DFT results

Task: estimate the SG4 result for Ir14PtAl3 in Pm, #6 (pair in the far arrangement).
Answer: density of states within about 0.4 eV of the Fermi level 0.870 states/eV per atom

Task: estimate the vdW-DF result for AgCu in R-3m, #166.
Answer: density of states within about 0.4 eV of the Fermi level 0.287 states/eV per atom

Task: estimate the r²SCAN result for an aluminum-on-indium substitution (next to 8 Ag and 4 In) in Ag5In3 in Cmmm, #65 (1 out of 12).
Answer: density of states within about 0.4 eV of the Fermi level 0.295 states/eV per atom

Task: estimate the r²SCAN result for YCo2Si2 in I4/mmm, #139.
Answer: density of states within about 0.4 eV of the Fermi level 0.516 states/eV per atom

Q: What does r2SCAN+D3(BJ) give for Ta2W2SSe7 in P3m1, #156?
A: The density of states within about 0.4 eV of the Fermi level is 0.347 states/eV per atom.

Task: estimate the PBEsol result for Zr4IrGa in I422, #97.
Answer: density of states within about 0.4 eV of the Fermi level 1.058 states/eV per atom

Task: estimate the r2SCAN+SOC result for a cadmium-on-yttrium substitution in tetragonal YSi2 (1 out of 18).
Answer: density of states within about 0.4 eV of the Fermi level 0.410 states/eV per atom

Q: What does GFN1-xTB (tight binding) give for As substituting for Se (site 2 of 4) in NbMo3Se8 in P-6m2 (1 in 24) (remark: doubtful: it relaxed to a cell whose proportions differ from the given one's by over 8%)?
A: The density of states within about 0.4 eV of the Fermi level is 0.500 states/eV per atom.

Q: What does r²SCAN give for a manganese-on-cobalt substitution (next to 6 Co and 6 Cu) in Co4NiCu3 in R-3m, #166 (1 out of 16)?
A: The density of states within about 0.4 eV of the Fermi level is 0.795 states/eV per atom, the spin polarisation near the Fermi level is -66.47 % and the largest spin moment on one atom is 3.511 μB.

Q: What does HSE06 give for PdAu3Al in C2/m, #12?
A: The density of states within about 0.4 eV of the Fermi level is 0.253 states/eV per atom.

Q: What does rVV10 give for I substituting for Te (site 3 of 3) in ZrMoSeTe3 in P3m1 (1 in 12)?
A: The density of states within about 0.4 eV of the Fermi level is 0.446 states/eV per atom.

Q: What does PBEsol give for Pd substituting for Pt (next to 11 Pt and 1 Rh) in RhPt8 in I4/mmm (1 in 24)?
A: The density of states within about 0.4 eV of the Fermi level is 1.574 states/eV per atom.

Q: What does r²SCAN give for Y4Rh3Pt in P4/mmm, #123?
A: The density of states within about 0.4 eV of the Fermi level is 0.464 states/eV per atom.

Task: estimate the vdW-DF3-opt1 result for Nb3W2Mo in P4mm, #99.
Answer: density of states within about 0.4 eV of the Fermi level 0.654 states/eV per atom

Q: What does HSE06 give for PtIn5 in I4/mcm, #140 (remark: doubtful)?
A: The density of states within about 0.4 eV of the Fermi level is 0.194 states/eV per atom.

Task: estimate the HSE06 result for a neutral Ir vacancy in HfIrRhSn in I-4m2 (32-atom cell) (remark: doubtful: the average over energy may be far from the value at the Fermi level itself, and can even change the other way).
Answer: density of states within about 0.4 eV of the Fermi level 0.188 states/eV per atom

Q: What does HSE06 give for a neutral palladium-on-gallium antisite in Nb6PdGa in Pm-3, #200 (32-site supercell)?
A: The density of states within about 0.4 eV of the Fermi level is 0.908 states/eV per atom.

Task: estimate the OFR2 result for a neutral N interstitial in hP16-WB3 in P63/mmc (48-atom cell).
Answer: density of states within about 0.4 eV of the Fermi level 0.158 states/eV per atom

Q: What does SCAN give for a tin-on-aluminum substitution in Ba2Mg3Al in R-3m, #166 (1 out of 4)?
A: The density of states within about 0.4 eV of the Fermi level is 0.752 states/eV per atom.

Q: What does rVV10 give for FeNb2TeS5 in Cm?
A: The density of states within about 0.4 eV of the Fermi level is 0.427 states/eV per atom, the spin polarisation near the Fermi level is -56.23 % and the largest spin moment on one atom is 2.166 μB.

Task: estimate the BEEF-vdW result for a fluorine-on-nitrogen substitution (next to 2 Ta, 3 Ti and 1 Zr) in ZrTi2TaN4 in P2/m, #10 (1 out of 16).
Answer: density of states within about 0.4 eV of the Fermi level 0.406 states/eV per atom

Task: estimate the LDA result for TiCr3Te8 in R-3m, #166.
Answer: density of states within about 0.4 eV of the Fermi level 0.542 states/eV per atom and largest spin moment on one atom 2.667 μB

Q: What does r2SCAN+SOC give for a selenium-on-iridium substitution in pyrite-type IrO2 (1 out of 16)?
A: The density of states within about 0.4 eV of the Fermi level is 0.542 states/eV per atom.

Task: estimate the rMS-RPBEl result for Sr2Pt4Zn3In in P-4m2, #115.
Answer: density of states within about 0.4 eV of the Fermi level 0.348 states/eV per atom

Task: estimate the LDA result for a tungsten-on-tantalum substitution in TaS2 in R-3m, #166 (1 out of 8).
Answer: density of states within about 0.4 eV of the Fermi level 0.468 states/eV per atom

Task: estimate the TM result for I substituting for Se (next to 2 Ca and 4 La) in CaLa3Se4 in Cmmm (1 in 16).
Answer: density of states within about 0.4 eV of the Fermi level 0.534 states/eV per atom

Task: estimate the HSE06 result for ScZr2Al in P4/mmm, #123.
Answer: density of states within about 0.4 eV of the Fermi level 0.849 states/eV per atom

Task: estimate the optB88-vdW result for Nb substituting for Ti in SrTiSn3 in P63/mmc (1 in 6).
Answer: density of states within about 0.4 eV of the Fermi level 0.582 states/eV per atom

Q: What does PBEsol give for a zirconium-on-scandium substitution in Sc2MoGa5 in I4mm, #107 (1 out of 8)?
A: The density of states within about 0.4 eV of the Fermi level is 0.430 states/eV per atom.

Q: What does r²SCAN give for a neutral vacant lanthanum site in La2Ru3RhGe4 in P-4m2, #115 (30-site supercell)?
A: The density of states within about 0.4 eV of the Fermi level is 0.461 states/eV per atom.

Q: What does vdW-DF3-opt2 give for a neutral vacant scandium site (8-fold site) in Sc4NiCu3 in P4/mmm, #123 (32-site supercell)?
A: The density of states within about 0.4 eV of the Fermi level is 0.789 states/eV per atom.

Task: estimate the LDA result for Ti15AgC16 in Im-3m, #229.
Answer: density of states within about 0.4 eV of the Fermi level 0.219 states/eV per atom